Calculated properties

Crystal; Space group; Functional; Result
Sr2Ca2Ga3; C2/m; DFT-r2SCAN; "bare Drude plasma energy 3.48 eV; smallest eigenvalue of the unscreened plasma frequency tensor 2.18 eV; lowest plasmon excitation energy 10.88 eV; −Re(ε)/Im(ε) at a wavelength of 633 nm 0.51; solar absorptance α_s (opaque) 39 %; light transmittance τ_v of a 10 nm layer 37 %"
Sr3Ni4Ga4; I-43m; DFT-r2SCAN; "bare Drude plasma energy 2.61 eV; lowest plasmon excitation energy 12.62 eV; −Re(ε)/Im(ε) at a wavelength of 633 nm 0.06; solar absorptance α_s (opaque) 42 %; light transmittance τ_v of a 10 nm layer 32 %; absorptive part ε_2 of the interband dielectric function averaged from 800 to 2500 nm 43"
Ni7Zn6Ge2; Fd-3m; DFT-r2SCAN; "bare Drude plasma energy 3.32 eV; lowest plasmon excitation energy 14.71 eV; −Re(ε)/Im(ε) at a wavelength of 633 nm 0.54; solar absorptance α_s (opaque) 37 %; light transmittance τ_v of a 10 nm layer 41 %; absorptive part ε_2 of the interband dielectric function averaged from 800 to 2500 nm 46"
Y4Te3S; Cmmm; r²SCAN+rVV10; "bare Drude plasma energy 2.48 eV; smallest eigenvalue of the unscreened plasma frequency tensor 1.72 eV; lowest plasmon excitation energy 16.17 eV; −Re(ε)/Im(ε) at a wavelength of 633 nm 0.18; solar absorptance α_s (opaque) 54 %; light transmittance τ_v of a 10 nm layer 53 %"
CaLa2InN; P4/mmm; r²SCAN+rVV10; "bare Drude plasma energy 1.79 eV; smallest eigenvalue of the unscreened plasma frequency tensor 1.71 eV; lowest plasmon excitation energy 10.84 eV; solar absorptance α_s (opaque) 54 %; light transmittance τ_v of a 10 nm layer 29 %; spectral width of the indefinite-permittivity range 0.00 eV"
ZrPd6Cu5; Cmmm; DFT-r2SCAN; "bare Drude plasma energy 4.52 eV; smallest eigenvalue of the unscreened plasma frequency tensor 3.97 eV; −Re(ε)/Im(ε) at a wavelength of 633 nm 0.08; solar absorptance α_s (opaque) 39 %; light transmittance τ_v of a 10 nm layer 18 %; spectral width of the indefinite-permittivity range 0.00 eV"
Sn5AsP4; Immm; DFT-r2SCAN; "bare Drude plasma energy 8.55 eV; smallest eigenvalue of the unscreened plasma frequency tensor 8.46 eV; lowest plasmon excitation energy 16.33 eV; solar absorptance α_s (opaque) 28 %; light transmittance τ_v of a 10 nm layer 9 %; spectral width of the indefinite-permittivity range 0.00 eV"
Hf3NiAl2C; Fd-3m; DFT-r2SCAN; "bare Drude plasma energy 1.53 eV; lowest plasmon excitation energy 17.51 eV; −Re(ε)/Im(ε) at a wavelength of 633 nm 0.05; solar absorptance α_s (opaque) 45 %; light transmittance τ_v of a 10 nm layer 25 %; absorptive part ε_2 of the interband dielectric function averaged from 800 to 2500 nm 36"
Mg5Ag3; I4/mmm; DFT-r2SCAN; "bare Drude plasma energy 7.36 eV; smallest eigenvalue of the unscreened plasma frequency tensor 6.83 eV; lowest plasmon excitation energy 8.93 eV; −Re(ε)/Im(ε) at a wavelength of 633 nm 1.0; solar absorptance α_s (opaque) 21 %; light transmittance τ_v of a 10 nm layer 19 %"
Ta2NbC2; C2/c; DFT-r2SCAN; "bare Drude plasma energy 4.51 eV; smallest eigenvalue of the unscreened plasma frequency tensor 3.08 eV; lowest plasmon excitation energy 23.56 eV; solar absorptance α_s (opaque) 46 %; light transmittance τ_v of a 10 nm layer 22 %; spectral width of the indefinite-permittivity range 0.00 eV"
CaPd2Si; Pnma; DFT-r2SCAN; "bare Drude plasma energy 3.68 eV; smallest eigenvalue of the unscreened plasma frequency tensor 3.33 eV; lowest plasmon excitation energy 13.02 eV; solar absorptance α_s (opaque) 46 %; light transmittance τ_v of a 10 nm layer 28 %; spectral width of the indefinite-permittivity range 0.00 eV"
PdSbTe4; P2/m; r²SCAN+rVV10; "bare Drude plasma energy 5.12 eV; smallest eigenvalue of the unscreened plasma frequency tensor 4.70 eV; lowest plasmon excitation energy 17.25 eV; −Re(ε)/Im(ε) at a wavelength of 633 nm 1.2; solar absorptance α_s (opaque) 25 %; light transmittance τ_v of a 10 nm layer 24 %"
NbZnAl; Imma; DFT-r2SCAN; "bare Drude plasma energy 2.38 eV; smallest eigenvalue of the unscreened plasma frequency tensor 2.29 eV; lowest plasmon excitation energy 17.32 eV; solar absorptance α_s (opaque) 45 %; light transmittance τ_v of a 10 nm layer 20 %; spectral width of the indefinite-permittivity range 0.00 eV"
La2Au4GeBi; P-3m1; DFT-r2SCAN; "bare Drude plasma energy 3.48 eV; smallest eigenvalue of the unscreened plasma frequency tensor 2.72 eV; lowest plasmon excitation energy 12.31 eV; −Re(ε)/Im(ε) at a wavelength of 633 nm 0.20; solar absorptance α_s (opaque) 44 %; light transmittance τ_v of a 10 nm layer 29 %"
CaAgSi2; Pnma; DFT-r2SCAN; "bare Drude plasma energy 3.48 eV; smallest eigenvalue of the unscreened plasma frequency tensor 2.49 eV; lowest plasmon excitation energy 14.26 eV; solar absorptance α_s (opaque) 54 %; light transmittance τ_v of a 10 nm layer 34 %; spectral width of the indefinite-permittivity range 0.00 eV"
Zr6Al2P; P-62m; DFT-r2SCAN; "bare Drude plasma energy 2.93 eV; smallest eigenvalue of the unscreened plasma frequency tensor 2.03 eV; lowest plasmon excitation energy 16.71 eV; −Re(ε)/Im(ε) at a wavelength of 633 nm 0.24; solar absorptance α_s (opaque) 45 %; light transmittance τ_v of a 10 nm layer 32 %"
HfZrRhZn; P4mm; DFT-r2SCAN; "bare Drude plasma energy 4.10 eV; smallest eigenvalue of the unscreened plasma frequency tensor 3.62 eV; lowest plasmon excitation energy 15.67 eV; −Re(ε)/Im(ε) at a wavelength of 633 nm 0.03; solar absorptance α_s (opaque) 42 %; light transmittance τ_v of a 10 nm layer 24 %"
Y2MgRh4Ga3; P-4m2; DFT-r2SCAN; "bare Drude plasma energy 4.09 eV; smallest eigenvalue of the unscreened plasma frequency tensor 3.72 eV; lowest plasmon excitation energy 13.39 eV; −Re(ε)/Im(ε) at a wavelength of 633 nm 0.17; solar absorptance α_s (opaque) 39 %; light transmittance τ_v of a 10 nm layer 24 %"
NiIr2Ga3; P4/mmm; DFT-r2SCAN; "bare Drude plasma energy 4.89 eV; smallest eigenvalue of the unscreened plasma frequency tensor 4.78 eV; lowest plasmon excitation energy 20.32 eV; −Re(ε)/Im(ε) at a wavelength of 633 nm 0.14; solar absorptance α_s (opaque) 43 %; light transmittance τ_v of a 10 nm layer 34 %"
Hf2TiN2; Pnma; DFT-r2SCAN; "bare Drude plasma energy 3.00 eV; smallest eigenvalue of the unscreened plasma frequency tensor 2.30 eV; lowest plasmon excitation energy 18.03 eV; −Re(ε)/Im(ε) at a wavelength of 633 nm 0.17; solar absorptance α_s (opaque) 45 %; light transmittance τ_v of a 10 nm layer 29 %"
BaMg4In8; I4/mmm; DFT-r2SCAN; "bare Drude plasma energy 5.87 eV; smallest eigenvalue of the unscreened plasma frequency tensor 5.81 eV; lowest plasmon excitation energy 10.93 eV; −Re(ε)/Im(ε) at a wavelength of 633 nm 0.72; solar absorptance α_s (opaque) 22 %; light transmittance τ_v of a 10 nm layer 15 %"
Sr2RhN; P4/mmm; r²SCAN+rVV10; "bare Drude plasma energy 4.07 eV; smallest eigenvalue of the unscreened plasma frequency tensor 1.70 eV; lowest plasmon excitation energy 5.34 eV; solar absorptance α_s (opaque) 50 %; light transmittance τ_v of a 10 nm layer 45 %; spectral width of the indefinite-permittivity range 0.00 eV"
FeCo6Ga; P-6m2; DFT-r2SCAN; "bare Drude plasma energy 5.05 eV; smallest eigenvalue of the unscreened plasma frequency tensor 4.77 eV; lowest plasmon excitation energy 14.31 eV; −Re(ε)/Im(ε) at a wavelength of 633 nm 0.26; solar absorptance α_s (opaque) 32 %; light transmittance τ_v of a 10 nm layer 16 %"
Ca2RhPd; P4/mmm; DFT-r2SCAN; "bare Drude plasma energy 5.20 eV; smallest eigenvalue of the unscreened plasma frequency tensor 4.81 eV; lowest plasmon excitation energy 9.87 eV; −Re(ε)/Im(ε) at a wavelength of 633 nm 0.93; solar absorptance α_s (opaque) 33 %; light transmittance τ_v of a 10 nm layer 43 %"
Y5CuPb3; P63/mcm; DFT-r2SCAN; "bare Drude plasma energy 2.19 eV; smallest eigenvalue of the unscreened plasma frequency tensor 1.64 eV; lowest plasmon excitation energy 13.37 eV; solar absorptance α_s (opaque) 50 %; light transmittance τ_v of a 10 nm layer 27 %; spectral width of the indefinite-permittivity range 0.00 eV"
Y6P5F; C2/m; DFT-r2SCAN; "bare Drude plasma energy 3.59 eV; lowest plasmon excitation energy 16.09 eV; solar absorptance α_s (opaque) 63 %; light transmittance τ_v of a 10 nm layer 53 %; spectral width of the indefinite-permittivity range 0.00 eV; absorptive part ε_2 of the interband dielectric function averaged from 800 to 2500 nm 5.3"
La4SnBi2Se; P2/m; r²SCAN+rVV10; "bare Drude plasma energy 1.49 eV; smallest eigenvalue of the unscreened plasma frequency tensor 1.39 eV; lowest plasmon excitation energy 11.89 eV; solar absorptance α_s (opaque) 62 %; light transmittance τ_v of a 10 nm layer 42 %; spectral width of the indefinite-permittivity range 0.00 eV"
NiCu2Zn; I-4m2; DFT-r2SCAN; "bare Drude plasma energy 6.83 eV; smallest eigenvalue of the unscreened plasma frequency tensor 6.11 eV; lowest plasmon excitation energy 10.67 eV; −Re(ε)/Im(ε) at a wavelength of 633 nm 0.37; solar absorptance α_s (opaque) 31 %; light transmittance τ_v of a 10 nm layer 23 %"
BaPdPtAu3; P-6m2; DFT-r2SCAN; "bare Drude plasma energy 4.69 eV; smallest eigenvalue of the unscreened plasma frequency tensor 4.50 eV; lowest plasmon excitation energy 22.72 eV; −Re(ε)/Im(ε) at a wavelength of 633 nm 0.22; solar absorptance α_s (opaque) 44 %; light transmittance τ_v of a 10 nm layer 31 %"
Sc4SiSe3; I4/mmm; DFT-r2SCAN; "bare Drude plasma energy 4.12 eV; smallest eigenvalue of the unscreened plasma frequency tensor 3.07 eV; lowest plasmon excitation energy 18.23 eV; solar absorptance α_s (opaque) 57 %; light transmittance τ_v of a 10 nm layer 44 %; spectral width of the indefinite-permittivity range 0.00 eV"
ScTiIrZn; F-43m; DFT-r2SCAN; "bare Drude plasma energy 2.36 eV; lowest plasmon excitation energy 14.53 eV; −Re(ε)/Im(ε) at a wavelength of 633 nm 0.01; solar absorptance α_s (opaque) 46 %; light transmittance τ_v of a 10 nm layer 36 %; absorptive part ε_2 of the interband dielectric function averaged from 800 to 2500 nm 43"
NdIrGe2; Immm; DFT-r2SCAN; "bare Drude plasma energy 3.12 eV; smallest eigenvalue of the unscreened plasma frequency tensor 2.21 eV; lowest plasmon excitation energy 16.68 eV; solar absorptance α_s (opaque) 51 %; light transmittance τ_v of a 10 nm layer 30 %; spectral width of the indefinite-permittivity range 0.00 eV"